{"compound": "L12 TiPd3", "system": "Sc replacing Ti, 25% Sc substitution", "method": "hybrid DFT (HSE06)", "remark": "doubtful: the average over energy may be far from the value at the Fermi level itself, and can even change the other way", "DOS near EF (about ±0.4 eV) [states/eV per atom]": 0.119}
{"compound": "EuHgPb", "space_group": "P6_3mc", "method": "DFT (PBEsol)", "magnetization M [μB/atom]": 2.34}
{"compound": "MgAg2SnTe3Se", "space_group": "Cm", "method": "DFT (PBEsol)", "E_f [eV atom⁻¹]": -0.30}
{"compound": "TaRuRhGa", "space_group": "I-4m2", "method": "DFT (r2SCAN)", "lattice constant a [Å]": 4.151, "length of lattice vector c [Å]": 6.813}
{"compound": "TaW2Mo8", "space_group": "C2/m", "system": "(110) surface, 4.1 Å film", "method": "DFT (r2SCAN)", "work function φ [eV]": 4.10}
{"compound": "RuRh4Ni", "space_group": "Pm", "method": "DFT (r2SCAN)", "lattice constant a [Å]": 2.692, "cell parameter along the b axis [Å]": 4.280, "length of lattice vector c [Å]": 7.062, "density [g/cc]": 11.88, "mean nearest-neighbour distance [Å]": 2.626, "avg. distance from Ru to its 12 NNs [Å]": 2.660}
{"compound": "NaAgIn2Te4", "space_group": "I-4", "system": "neutral Ag on the In site (site 2 of 2), supercell of 32 atoms", "method": "DFT (r2SCAN)", "remark": "doubtful: the moment doesn't fit the electron count, so bands are partly filled on this k-mesh", "computed largest spacing between adjacent energy levels near the Fermi level [eV]": 0.921, "computed HOMO-LUMO gap [eV]": 0.000}
{"compound": "ordered Al0.25Ga0.75SI", "space_group": "Cm", "method": "rVV10", "E_f [eV atom⁻¹]": -0.89}